r²SCAN+SOC predicts that the (100) surface of PtTe5 (space group P2/m) (10.2 Å film) (remark: doubtful: it includes the strain energy of another functional's geometry) has a surface energy γ of 0.23 J/m².
optB88-vdW predicts that a neutral germanium antisite on the silicon site (GeSi) in SrZn2GeSi (space group I4mm, No. 107) (25-atom supercell) has a density of states N(E) averaged over approximately EF ± 0.4 eV of 0.216 states/eV per atom.
r²SCAN-L predicts that a bismuth substitutional on tin (BiSn) in SnSb2Te4 (space group R-3m, No. 166) (substituted fraction x = 1/4) has a theoretical widest band gap in the vicinity of the Fermi level of 0.279 eV and a theoretical HOMO-LUMO gap of 0.000 eV.
r²SCAN+rVV10 predicts that the neutral copper interstitial (Cu_i) in In6ReO12 (space group R-3, No. 148) (relative to the pure elements, supercell of 38 atoms) (remark: doubtful: it includes the strain energy of another functional's geometry) has a formation enthalpy of 2.39 eV.
PBEsol+D3(BJ) predicts that a sheet of As2SSe2 (space group R-3m) (1 layer) has an E_f of -0.12 eV/atom.
rev-vdW-DF2 gives Au2As2SeS (space group Pc) (remark: doubtful: the cell and its end members may not have kept one structure) an energy of mixing ΔE_mix (reference states: AuAsS and AuAsSe, both in space group Pca21) of 1.143 meV atom⁻¹.
HSE12s predicts that cubic Laves phase TaCr2 has a density of states N(E) averaged over approximately EF ± 0.4 eV of 0.617 states/eV per atom.
r²SCAN+rVV10 gives a two-dimensional crystal of PtSnNb2S8 (space group Pm, No. 6) (1-layer) a cleavage energy Ecl of 0.34 J/m².
N12-SX predicts that Ga3Al2P2Sb3 (space group Cm, No. 8) has a theoretical minimum vertical band gap of 1.427 eV.
r2SCAN meta-GGA gives Ti3Sn (space group Pm-3m, No. 221) an atomic volume of 18.0 Å^3/atom.
GGA-PBEsol predicts that the (10-10) surface of La3AgAl3Ge2 (space group P-62m) (12.6 Å film) has a density of states N(E) averaged over approximately EF ± 0.2 eV of 0.484 states/eV per atom.
HSE06 hybrid DFT gives the Pd5Ag(101) surface (space group P4/mmm, No. 123) (10.7 Å thick film) a theoretical energy band gap of 0.00 eV.
r²SCAN+SOC gives the ordered Hf0.2Zr0.8Zn(110) surface (space group P4/mmm, No. 123) (9.3 Å thick film) a work function φ of 4.11 eV.
r2SCAN meta-GGA gives the Si3CSn2(010) surface (space group Cm, No. 8) (3.8 Å thick film) a surface energy γ of 0.83 J/m².
HSE06 hybrid DFT predicts that a tellurium substitutional on iodine (TeI) in NaICl2 (space group R-3m, No. 166) (substituted fraction x = 1/7) has a theoretical HOMO-LUMO gap of 1.031 eV, a net spin magnetic moment per cell of 1 μB and a maximum atom-resolved spin moment of 0.611 μB.
SG4 predicts that the Ca2SnO4(100) surface (space group Pbam, No. 55) (14.3 Å thick film) (remark: doubtful: it includes the strain energy of another functional's geometry) has a surface energy γ of 1.57 J/m².
DFT-LDA gives a bismuth substitutional on tin (BiSn) in SrMg6Sn2 (space group P4/mmm, No. 123) (substituted fraction x = 1/8) (remark: doubtful) a density of states N(E) averaged over approximately EF ± 0.4 eV of 0.379 states/eV per atom.
r2SCAN meta-GGA gives Ga substituting for In in NbVInC (space group P-3m1) (12.5% Ga) a density of states N(E) averaged over approximately EF ± 0.4 eV of 0.551 states/eV per atom.
HSE06 hybrid DFT predicts that a hafnium substitutional on silver (HfAg) in AgAlS2 (space group P3m1, No. 156) (substituted fraction x = 1/9) (remark: doubtful: it includes the strain energy of another functional's geometry) has an energy of substitution of 1.11 eV.
BEEF-vdW gives the (110) surface of Au3AgCu2 (space group P4/mmm) (8.0 Å film) a work function φ of 5.00 eV.
GGA-PBEsol predicts that the CsCl-type ScAg(110) surface (9.6 Å thick film) has a surface energy γ of 1.28 J/m².
r²SCAN+rVV10 gives a neutral silicon antisite on the nitrogen site (SiN) (next to 2 Si) in SnGeSi4N8 (space group I-4, No. 82) (28-atom supercell) a net spin magnetic moment per cell of 1 μB and a maximum atom-resolved spin moment of 0.195 μB.
GGA-PBEsol gives a neutral Sr vacancy in SrMg3Cu (space group P21/m) (60-atom cell, from the pure elements) a formation enthalpy of 1.92 eV.
HSE06 hybrid DFT predicts that the L12 Fe3Ge(311) surface (5.4 Å thick film) (remark: doubtful: it includes the strain energy of another functional's geometry) has a surface energy γ of 1.90 J/m².